Calculated properties

α-Al2O3 (R-3c), defect pair of a C-for-O substitution and a Ca-for-Al substitution (C_O–Ca_Al), charge +1, atom: C with 2 O at 1.51 to 1.56 Å, 2 Al at 1.92 to 1.93 Å and 1 Ca at 2.46 Å, part of the defect / r2SCAN ΔSCF (remark: such values missed their lab check) / initial-state part of the C 1s shift (relative to C on Al's site at charge +1): -5.71 eV
buckled-dimer Si0.5Ge0.5(100)p(2×2) surface without adsorbates, C atom (in C4H10AlO; bonded to H, O and 2 C) of reacted AlMe2(OiPr) (split into C4H10AlO (on Ge and Si) and CH3 (on Si)), coverage = 0.82/nm2 / r2SCAN ΔSCF on r2SCAN+rVV10 geometries (remark: not checked against measurements; one random arrangement of the alloy; other products may be lower) / initial-state part of the C 1s shift (relative to C bonded to H, O and 2 C in gaseous AlMe2(OiPr)): 2.08 eV
SiO2 on the polar faces of 4H-SiC, C atom (bonded to 1 C at 1.57 Å and 3 Si at 1.92 to 1.94 Å; 1.7 Å from the defect's centre; 5.9 Å into the 4H-SiC from the interface at the C face (000-1) of 4H-SiC) at a Si vacancy (charge +1; spin moment 1 μB; 6.4 Å into the 4H-SiC from the interface at the C face (000-1) of 4H-SiC) in a stack / PBEsol ΔSCF on HSE06 geometries (remark: atoms' shifts narrowly missed their lab check; one small model of the interface; atoms move off their sites) / initial-state part of the C 1s shift (relative to the mean line inside the 4H-SiC without the defect): 1.15 eV / final-state (screening) part of the C 1s shift (relative to the mean line inside the 4H-SiC without the defect): -0.09 eV
(111)-oriented TiN with O on every N site of the next growth layer and H attached to one of every three such O atoms, C atom (in C4H12N, which has no bond to the surface; bonded to 2 H and 2 C; one of 2 alike) of reacted BuNH2 (turned into C4H12N (with H from the slab, with no bond to the surface)), coverage = 1.08/nm2 / r2SCAN ΔSCF on r2SCAN+rVV10 geometries (remark: not checked against measurements; an idealized termination; other products may be lower) / initial-state part of the C 1s shift (relative to C bonded to 2 H and 2 C in gaseous BuNH2, a mean over 2 such atoms, after adding the adsorbate-free surface's work function): 0.99 eV
surface-fluorinated (-111)-oriented monoclinic HfO2 (fluorine areal density 18.3 nm⁻²), C atom (bonded to H, C and 2 Co) of intact adsorbed dicobalt hexacarbonyl tert-butylacetylene, coverage = 0.76/nm2 / r2SCAN ΔSCF on r2SCAN+rVV10 geometries (remark: not checked against measurements; the surface is metastable, as it has a lower form; a bond of the surface opens) / initial-state part of the C 1s shift (relative to C bonded to H, C and 2 Co in gaseous CCTBA): 0.86 eV
clean Si(100)-p(2×2) with buckled dimers, C atom (in C5H7O; bonded to 3 H and C; one of 2 alike) of reacted acetylacetone (enol) (split into C5H7O (on Si) and OH (on Si)), coverage = 0.85/nm2 / r2SCAN ΔSCF on r2SCAN+rVV10 geometries (remark: not checked against measurements; other products may be lower) / initial-state part of the C 1s shift (relative to C bonded to 3 H and C in gaseous Hacac, a mean over 2 such atoms): 1.19 eV